Relaxed structures from a DFT study of P on B's site at the As core of the 90° Shockley partial in BAs (F-43m)

They can include metastable forms and reference structures, such as a clean host or a free molecule. Learned potentials proposed many of the starting structures, and made any amorphous part.

The defect in the dipole's cell (As288B287P, charge +2), relaxed in r2SCAN:
576
Lattice="16.5858 -16.6472 0.0114 18.557 16.6472 -0.0169 0 0 13.5337" pbc="T T T"
As 17.346 -14.205 0.019
B 13.463 -13.494 0.016
B 19.255 -13.493 0.021
As 19.161 -11.422 0.014
B 15.259 -10.726 0.015
B 21.077 -10.703 0.009
As 9.276 -8.645 0.008
As 15.213 -8.645 0.01
As 21.044 -8.65 0.007
B 17.17 -7.961 0.011
As 17.181 -5.886 0.01
As 22.985 -5.919 0.003
B 24.933 -5.265 0.019
B 7.253 -5.165 0.008
B 13.267 -5.169 0.006
B 19.143 -5.204 0.008
As 24.956 -3.216 0.029
As 7.189 -3.074 0.001
As 13.341 -3.083 0.008
As 19.217 -3.131 0.007
B 21.187 -2.455 -0.001
B 3.217 -2.429 0.023
B 15.355 -2.413 0.008
As 15.568 -0.339 0.022
B 0.994 0.354 0.03
B 17.552 0.352 0.003
As 17.782 2.424 0.008
As 6.495 2.487 0.005
As 12.061 2.554 0.023
B 25.764 3.018 0.002
B 19.769 3.12 0.004
B 13.997 3.178 0.009
As 25.832 5.141 0.018
As 14.073 5.228 0.008
As 19.88 5.195 0.006
B 16.016 5.904 0.005
B 21.863 5.878 0.007
As 10.251 7.976 -0.007
As 16.05 7.963 0.006
As 21.899 7.964 0.006
B 12.19 8.636 0.015
B 17.991 8.659 0.002
B 23.868 8.659 0.009
As 12.181 10.675 0.031
As 17.976 10.729 0
As 23.856 10.756 0.002
B 14.103 11.373 -0.003
B 19.913 11.432 0
As 19.84 13.507 0
B 15.949 14.167 -0.009
B 26.901 -2.584 0.108
As 2.995 -0.339 0.063
B 6.744 0.394 0.076
B 11.603 0.57 0.295
As 27.19 -0.589 0.402
B 9.95 0.565 0.992
As 29.49 -0.54 1.544
As 9.327 2.54 1.525
B 10.28 -5.119 1.648
As 10.303 -3.001 1.589
B 7.367 5.967 1.642
As 14.444 -14.219 1.708
B 16.361 -13.495 1.713
As 16.25 -11.423 1.707
As 22.045 -11.397 1.692
B 12.306 -10.746 1.706
B 18.184 -10.728 1.705
As 18.142 -8.657 1.702
As 23.934 -8.65 1.678
As 12.25 -8.631 1.698
B 8.282 -7.952 1.708
B 14.23 -7.955 1.705
B 20.083 -7.964 1.7
B 25.877 -8.005 1.695
As 25.873 -5.976 1.705
As 14.234 -5.862 1.705
As 20.092 -5.902 1.699
As 8.287 -5.827 1.696
B 16.217 -5.19 1.704
B 22.04 -5.228 1.696
As 22.094 -3.167 1.697
As 4.244 -3.102 1.717
As 16.292 -3.11 1.707
B 29.702 -2.574 1.697
B 24.043 -2.517 1.714
B 6.2 -2.363 1.728
B 12.386 -2.351 1.682
B 18.281 -2.427 1.7
As 18.47 -0.354 1.691
As 24.18 -0.449 1.68
B 20.471 0.339 1.668
B 33.242 0.34 1.683
B 14.692 0.366 1.725
As 14.894 2.442 1.702
As 20.721 2.41 1.69
As 3.649 2.455 1.706
P 28.835 2.955 1.68
B 16.856 3.127 1.701
B 22.753 3.079 1.691
B 5.525 3.196 1.687
B 11.178 3.306 1.684
As 16.959 5.198 1.698
As 22.844 5.17 1.697
As 11.203 5.309 1.692
As 28.844 5.33 1.695
B 24.845 5.841 1.717
B 13.14 5.935 1.698
B 18.92 5.892 1.697
As 13.157 7.971 1.705
As 18.961 7.968 1.696
As 24.869 7.963 1.702
B 15.088 8.655 1.697
B 20.919 8.664 1.696
As 15.072 10.71 1.697
As 20.908 10.747 1.694
B 16.994 11.414 1.692
B 22.861 11.458 1.695
As 16.925 13.479 1.686
B 18.834 14.196 1.69
As 18.629 16.288 1.696
B 27.804 -5.319 1.754
As 27.797 -3.29 1.8
As 12.727 -0.281 1.767
B 3.968 0.376 1.767
As 26.418 2.23 1.79
As 6.036 -0.265 1.866
B 26.122 0.218 1.939
As 9.845 -0.236 3.026
B 8.353 3.277 3.247
B 9.404 -2.296 3.29
As 32.304 -0.396 3.348
B 30.268 0.273 3.33
As 8.332 5.299 3.312
As 17.349 -14.204 3.405
B 19.256 -13.489 3.407
As 13.302 -11.429 3.405
As 19.16 -11.424 3.398
B 15.256 -10.732 3.397
B 21.078 -10.72 3.39
As 15.213 -8.651 3.397
As 21.041 -8.665 3.389
As 9.274 -8.649 3.404
B 17.17 -7.965 3.394
B 22.971 -7.984 3.376
B 11.254 -7.94 3.39
As 17.182 -5.89 3.393
As 22.97 -5.946 3.386
As 11.258 -5.821 3.37
B 24.912 -5.323 3.391
B 13.255 -5.154 3.398
B 19.142 -5.204 3.391
B 7.305 -5.105 3.398
As 24.919 -3.308 3.399
As 30.642 -3.209 3.407
As 13.309 -3.058 3.407
As 19.215 -3.133 3.39
As 7.297 -2.969 3.392
B 21.178 -2.452 3.387
B 3.199 -2.433 3.4
B 15.339 -2.405 3.404
As 21.329 -0.378 3.374
As 2.977 -0.341 3.414
As 15.549 -0.333 3.44
B 23.282 0.292 3.351
B 1.001 0.356 3.391
B 11.788 0.396 3.442
B 17.558 0.353 3.409
As 17.787 2.425 3.393
As 23.653 2.356 3.427
As 12.024 2.482 3.371
As 6.473 2.557 3.393
B 13.973 3.143 3.391
B 19.777 3.118 3.388
B 31.995 3.142 3.38
As 25.824 5.138 3.435
As 14.06 5.208 3.389
As 19.885 5.196 3.387
B 16.008 5.891 3.388
B 21.869 5.881 3.388
B 27.821 5.866 3.425
B 10.251 5.969 3.376
As 10.251 7.992 3.387
As 16.045 7.955 3.387
As 21.908 7.974 3.386
B 12.194 8.637 3.4
B 17.986 8.654 3.387
B 23.883 8.677 3.391
As 12.188 10.669 3.42
As 17.972 10.724 3.385
As 23.883 10.789 3.384
B 14.101 11.382 3.394
B 19.907 11.426 3.384
As 19.831 13.501 3.38
B 15.945 14.171 3.377
B 26.818 -2.601 3.507
As 30.088 2.343 3.516
B 25.747 3.018 3.524
B 6.925 0.562 3.692
As 26.49 -0.606 3.819
B 8.569 0.556 4.401
As 24.206 -0.574 4.937
As 9.19 2.521 4.926
As 10.291 -3.001 5.04
B 7.374 5.954 5.029
As 14.423 -14.219 5.104
B 16.352 -13.5 5.096
As 16.244 -11.427 5.094
As 22.042 -11.389 5.09
B 12.288 -10.739 5.092
B 18.18 -10.732 5.09
As 18.138 -8.662 5.087
As 23.937 -8.654 5.065
As 12.256 -8.644 5.081
B 8.279 -7.955 5.1
B 14.226 -7.954 5.085
B 20.078 -7.972 5.082
B 25.873 -7.99 5.087
As 25.871 -5.961 5.097
As 14.239 -5.867 5.084
As 20.085 -5.913 5.083
As 8.287 -5.834 5.087
B 27.806 -5.31 5.123
B 16.22 -5.192 5.085
B 22.029 -5.245 5.077
B 10.273 -5.12 5.068
As 22.073 -3.198 5.079
As 4.224 -3.12 5.085
As 16.301 -3.116 5.086
B 24.014 -2.586 5.076
B 29.658 -2.518 5.088
B 6.158 -2.367 5.082
B 18.288 -2.426 5.084
B 12.337 -2.345 5.12
As 18.483 -0.353 5.093
As 29.475 -0.428 5.063
B 20.461 0.346 5.075
B 33.234 0.343 5.052
B 3.848 0.372 5.12
B 14.574 0.372 5.145
As 14.879 2.441 5.091
As 20.708 2.416 5.088
As 3.645 2.461 5.088
B 16.852 3.123 5.083
B 22.719 3.102 5.101
B 28.943 3.101 5.125
B 5.529 3.215 5.09
B 11.128 3.177 5.058
As 11.175 5.235 5.062
As 16.957 5.197 5.081
As 22.835 5.184 5.086
As 28.884 5.189 5.092
B 13.119 5.9 5.08
B 18.921 5.888 5.08
B 24.835 5.864 5.107
As 13.145 7.95 5.087
As 18.96 7.964 5.078
As 24.864 7.972 5.088
B 15.083 8.638 5.078
B 20.918 8.657 5.079
As 15.073 10.692 5.077
As 20.903 10.739 5.075
B 16.992 11.414 5.075
B 22.854 11.445 5.075
As 16.927 13.485 5.072
B 18.84 14.198 5.072
As 18.642 16.29 5.062
As 27.792 -3.281 5.16
As 5.8 -0.286 5.172
As 12.495 -0.257 5.241
As 26.978 2.34 5.17
B 27.524 0.301 5.319
As 8.676 -0.266 6.404
B 9.135 -2.327 6.664
As 21.418 -0.381 6.731
As 32.359 -0.379 6.749
B 23.471 0.304 6.704
B 30.414 0.301 6.717
As 23.74 2.372 6.748
B 8.35 3.257 6.659
As 8.324 5.282 6.716
As 17.342 -14.204 6.791
B 19.253 -13.492 6.789
As 13.294 -11.435 6.785
As 19.161 -11.422 6.783
B 15.246 -10.732 6.784
B 21.077 -10.702 6.777
As 9.28 -8.669 6.785
As 15.208 -8.651 6.78
As 21.044 -8.65 6.775
B 11.255 -7.957 6.769
B 17.166 -7.963 6.779
B 22.98 -7.965 6.76
As 17.18 -5.887 6.779
As 22.986 -5.919 6.77
As 11.271 -5.849 6.751
B 24.932 -5.264 6.787
B 7.253 -5.166 6.778
B 13.264 -5.172 6.775
B 19.143 -5.203 6.776
As 24.96 -3.214 6.798
As 30.642 -3.23 6.763
As 7.19 -3.074 6.769
As 13.34 -3.085 6.775
As 19.22 -3.129 6.776
B 21.191 -2.451 6.768
B 3.216 -2.428 6.79
B 15.354 -2.414 6.776
As 2.994 -0.338 6.831
As 15.568 -0.34 6.79
B 0.993 0.355 6.8
B 6.744 0.394 6.843
B 17.552 0.352 6.773
As 17.782 2.424 6.777
As 30.004 2.375 6.798
As 6.496 2.487 6.772
As 12.061 2.554 6.79
B 25.813 3.02 6.806
B 19.769 3.12 6.778
B 31.945 3.135 6.778
B 13.997 3.179 6.775
As 25.842 5.138 6.784
As 14.073 5.228 6.775
As 19.881 5.195 6.774
B 10.25 5.946 6.751
B 16.016 5.904 6.772
B 21.863 5.879 6.778
B 27.832 5.855 6.776
As 10.251 7.975 6.76
As 16.05 7.964 6.772
As 21.9 7.964 6.774
B 12.19 8.636 6.781
B 17.99 8.66 6.769
B 23.868 8.658 6.779
As 12.181 10.673 6.798
As 17.975 10.73 6.768
As 23.856 10.755 6.77
B 14.103 11.37 6.762
B 19.912 11.432 6.768
As 19.839 13.508 6.768
B 15.941 14.176 6.759
B 26.902 -2.586 6.874
B 11.603 0.57 7.062
As 27.205 -0.592 7.174
B 9.95 0.565 7.758
As 29.488 -0.561 8.311
As 9.328 2.54 8.292
As 23.934 -8.651 8.445
B 10.28 -5.12 8.415
As 10.303 -3.003 8.355
B 12.386 -2.351 8.448
As 24.229 -0.411 8.45
B 20.476 0.342 8.435
B 33.235 0.347 8.45
B 7.367 5.967 8.409
As 14.42 -14.213 8.474
B 16.345 -13.496 8.478
As 16.245 -11.424 8.474
As 22.045 -11.397 8.458
B 12.258 -10.776 8.473
B 18.18 -10.728 8.472
As 12.239 -8.664 8.465
As 18.142 -8.657 8.469
B 8.286 -7.957 8.476
B 14.215 -7.965 8.472
B 20.083 -7.962 8.467
B 25.876 -8.006 8.462
As 25.872 -5.978 8.472
As 14.23 -5.871 8.472
As 20.095 -5.898 8.467
As 8.289 -5.832 8.463
B 27.803 -5.323 8.521
B 16.213 -5.193 8.471
B 22.045 -5.22 8.463
As 22.107 -3.154 8.465
As 4.244 -3.102 8.484
As 16.292 -3.113 8.474
B 29.7 -2.585 8.462
B 24.06 -2.494 8.481
B 6.199 -2.363 8.495
B 18.281 -2.427 8.467
As 18.474 -0.354 8.459
As 12.726 -0.282 8.534
B 3.969 0.376 8.534
B 14.691 0.366 8.492
As 26.73 2.313 8.543
As 14.893 2.441 8.469
As 20.733 2.411 8.458
As 3.649 2.455 8.473
B 28.86 2.99 8.467
B 16.854 3.128 8.469
B 22.77 3.078 8.461
B 5.526 3.196 8.453
B 11.178 3.306 8.45
As 28.828 5.127 8.461
As 16.959 5.199 8.464
As 22.851 5.169 8.464
As 11.203 5.308 8.459
B 24.852 5.838 8.484
B 13.14 5.935 8.465
B 18.92 5.893 8.464
As 13.157 7.971 8.472
As 18.961 7.968 8.462
As 24.873 7.959 8.469
B 15.087 8.655 8.464
B 20.919 8.664 8.463
As 15.072 10.709 8.463
As 20.908 10.747 8.461
B 16.992 11.417 8.459
B 22.861 11.458 8.462
As 16.921 13.484 8.453
B 18.83 14.199 8.457
As 18.622 16.29 8.463
As 27.797 -3.296 8.564
As 6.035 -0.265 8.633
B 26.187 0.283 8.702
As 9.845 -0.236 9.793
B 8.353 3.277 10.013
B 22.972 -7.983 10.143
As 11.257 -5.828 10.134
B 9.404 -2.296 10.056
As 21.341 -0.372 10.138
As 32.284 -0.387 10.108
B 23.295 0.304 10.111
B 30.238 0.305 10.076
As 29.973 2.383 10.119
As 12.024 2.482 10.138
B 19.777 3.118 10.149
B 31.934 3.124 10.137
As 8.332 5.298 10.079
B 10.252 5.968 10.143
As 17.971 10.725 10.15
As 23.884 10.788 10.15
As 19.831 13.501 10.145
B 15.939 14.177 10.143
As 17.347 -14.204 10.165
B 19.256 -13.488 10.172
As 13.29 -11.443 10.159
As 19.16 -11.423 10.163
B 15.245 -10.738 10.162
B 21.078 -10.72 10.157
As 9.278 -8.673 10.162
As 15.208 -8.656 10.16
As 21.041 -8.664 10.155
B 17.166 -7.967 10.16
B 11.25 -7.947 10.15
As 17.181 -5.891 10.159
As 22.972 -5.944 10.152
B 24.913 -5.32 10.157
B 13.253 -5.156 10.164
B 19.143 -5.203 10.157
B 7.305 -5.105 10.162
As 24.924 -3.302 10.163
As 30.641 -3.214 10.172
As 13.308 -3.061 10.173
As 19.219 -3.132 10.156
As 7.297 -2.969 10.158
B 3.199 -2.433 10.166
B 15.338 -2.406 10.17
B 21.182 -2.447 10.152
As 2.977 -0.341 10.18
As 15.548 -0.333 10.206
B 1.002 0.357 10.154
B 11.788 0.396 10.208
B 17.557 0.353 10.174
As 17.787 2.425 10.158
As 23.703 2.362 10.18
As 6.473 2.557 10.16
B 25.805 3.014 10.242
B 13.972 3.143 10.158
As 25.838 5.132 10.2
As 14.06 5.208 10.155
As 19.886 5.196 10.152
B 27.833 5.846 10.158
B 16.008 5.891 10.155
B 21.871 5.882 10.152
As 10.251 7.991 10.154
As 16.044 7.955 10.154
As 21.909 7.974 10.151
B 12.193 8.637 10.168
B 17.986 8.654 10.153
B 23.884 8.677 10.155
As 12.187 10.668 10.188
B 14.101 11.38 10.162
B 19.907 11.427 10.15
B 26.823 -2.596 10.272
B 6.925 0.562 10.459
As 26.508 -0.596 10.572
B 8.569 0.556 11.168
As 24.212 -0.569 11.695
As 9.189 2.521 11.692
As 14.429 -14.22 11.833
B 12.289 -10.739 11.848
As 23.937 -8.654 11.831
As 12.256 -8.643 11.841
B 8.28 -7.955 11.847
B 20.078 -7.972 11.848
As 14.239 -5.867 11.848
As 20.086 -5.912 11.849
As 8.287 -5.834 11.85
B 22.03 -5.244 11.843
B 10.273 -5.12 11.83
As 22.075 -3.196 11.844
As 10.291 -3.001 11.806
B 24.017 -2.582 11.84
B 6.158 -2.367 11.848
B 18.288 -2.426 11.848
As 29.472 -0.43 11.808
B 20.461 0.346 11.835
B 33.235 0.341 11.808
As 20.71 2.416 11.846
B 16.851 3.123 11.848
B 22.721 3.101 11.837
B 28.949 3.099 11.829
B 11.128 3.177 11.825
As 11.175 5.235 11.829
As 16.957 5.197 11.847
As 22.836 5.184 11.849
As 28.886 5.188 11.84
B 13.119 5.9 11.848
B 18.921 5.888 11.845
B 7.374 5.954 11.796
As 18.96 7.964 11.844
B 15.082 8.638 11.846
B 20.918 8.657 11.844
As 15.073 10.693 11.845
As 20.904 10.739 11.841
B 16.992 11.413 11.841
B 22.854 11.445 11.841
As 16.928 13.484 11.834
B 18.84 14.197 11.838
As 18.643 16.289 11.824
B 16.357 -13.5 11.856
As 16.245 -11.427 11.854
As 22.042 -11.389 11.856
B 18.18 -10.732 11.855
As 18.138 -8.662 11.852
B 14.226 -7.954 11.85
B 25.874 -7.99 11.854
As 25.871 -5.961 11.862
B 27.806 -5.309 11.891
B 16.22 -5.191 11.85
As 27.792 -3.28 11.926
As 4.224 -3.12 11.85
As 16.301 -3.115 11.851
B 29.658 -2.519 11.851
B 12.337 -2.345 11.885
As 18.483 -0.353 11.857
As 5.8 -0.286 11.938
B 3.848 0.372 11.886
B 14.574 0.372 11.911
As 26.984 2.34 11.931
As 14.879 2.441 11.857
As 3.645 2.461 11.853
B 5.529 3.215 11.856
B 24.836 5.862 11.863
As 13.145 7.95 11.855
As 24.865 7.971 11.852
As 12.495 -0.257 12.007
B 27.524 0.303 12.089
As 8.676 -0.266 13.171
B 9.135 -2.327 13.43
As 30.146 2.33 13.384
B 8.35 3.256 13.426
As 13.308 -11.421 13.538
B 11.259 -7.95 13.529
B 22.98 -7.966 13.526
As 11.272 -5.842 13.515
As 30.643 -3.224 13.529
As 21.407 -0.385 13.493
As 32.38 -0.393 13.511
B 23.458 0.293 13.463
B 30.438 0.265 13.459
As 23.698 2.365 13.499
As 8.324 5.283 13.483
B 10.25 5.946 13.518
B 27.822 5.874 13.508
